fcc Ca (Fm-3m), (110) surface, 17.4 Å film by PET-OMat-S (machine-learned potential) → E$_{surf}$ 0.5 J/m2
Hf$_2$TiCN$_2$(10$\bar{1}$0) slab (P$\bar{3}$m1, no. 164), thickness t = 5.5 Å by DFT (PBE) → E$_{surf}$ 2.7 J/m2
WMoGeSi$_3$(010) slab (Amm2, no. 38), thickness t = 6.8 Å by AM05 (remark: doubtful: it includes the strain energy of another functional's geometry) → E$_{surf}$ 2.4 J/m2
Cu$_2$GaAlO$_4$(10$\bar{1}$0) slab (P$\bar{3}$m1, no. 164), thickness t = 12.6 Å by MACE-MPA-0 (machine-learned potential) → E$_{surf}$ 0.7 J/m2
delta′-NbN(10$\bar{1}$0) slab (P6$_3$/mmc, no. 194), thickness t = 10.3 Å by DFT (PBE) → E$_{surf}$ 2.2 J/m2
AuSn$_2$(100) slab (Pbca, no. 61), thickness t = 6.9 Å by DFT-LDA (remark: doubtful: it includes the strain energy of another functional's geometry) → E$_{surf}$ 0.9 J/m2
GaInN$_2$(11$\bar{2}$0) slab (R$\bar{3}$m, no. 166), thickness t = 9.5 Å by PET-OMAD-S+D3(BJ) (machine-learned potential) → E$_{surf}$ 2.1 J/m2
Fe$_2$Co(010) slab (Fmmm, no. 69), thickness t = 7.9 Å by PET-OMat-S (machine-learned potential) → E$_{surf}$ 2.4 J/m2
L12 Mg$_3$Sn(111) slab, thickness t = 7.7 Å by WC (remark: doubtful: it includes the strain energy of another functional's geometry) → E$_{surf}$ 0.6 J/m2
rutile MoO2 (P42/mnm), (001) surface, 8.0 Å film by revPBE (remark: doubtful: it includes the strain energy of another functional's geometry) → E$_{surf}$ 1.2 J/m2
Ru$_2$Ir(0001) slab (P$\bar{3}$m1, no. 164), thickness t = 6.6 Å by PET-OMat-S (machine-learned potential) → E$_{surf}$ 2.8 J/m2
GeSiO$_4$(001) slab (P2$_1$, no. 4), thickness t = 21.1 Å by r2SCAN meta-GGA → E$_{surf}$ 1.7 J/m2
TiMoSi$_4$(110) slab (F222, no. 22), thickness t = 6.1 Å by PET-OMAD-S (machine-learned potential) → E$_{surf}$ 2.5 J/m2
beta-Si$_3$N$_4$(0001) slab, thickness t = 5.8 Å by DFT (PBE) (remark: doubtful: it includes the strain energy of another functional's geometry) → E$_{surf}$ 2.7 J/m2; vs experiment: Si3N4 (phase not stated): mean surface energy 1.8 J/m² (clean powder surface)
LaNbO$_4$(001) slab (I4$_1$/a, no. 88), thickness t = 5.9 Å by rev-vdW-DF2 (remark: doubtful: it includes the strain energy of another functional's geometry) → E$_{surf}$ 0.9 J/m2
TiTa$_2$Si$_6$(001) slab (C222, no. 21), thickness t = 19.7 Å by DFT (PBE) (remark: doubtful: it includes the strain energy of another functional's geometry) → E$_{surf}$ 2.4 J/m2